Calculated properties

CdMgCa3O5 [Cm] by r²SCAN → energy separation between the highest and second-highest valence bands at the VBM k-point 0.42 eV, smallest energy separation to the next band among states near the valence band maximum 0.25 eV, depth of the highest opposite-spin valence state below the valence band maximum 0.00 eV